DFT results

crystal & theory & remark & result \\
\hline
amorphous Si70C17B13 at 2.531 g/cm³ & r2SCAN+rVV10 & a learned potential made the glass & modulus of elasticity 159 GPa; average bond length d$_{avg}$ 2.133 angstrom; formation energy per atom 0.291 eV/atom; calculated pressure -0.92 GPa \\
amorphous germanium-silicon-antimony-tellurium (6 at.% Ge, 11 at.% Si, 47 at.% Sb and 36 at.% Te) & r2SCAN with HSE06's shift & a learned potential made the glass & real part of the refractive index at 1550 nm 5.054 \\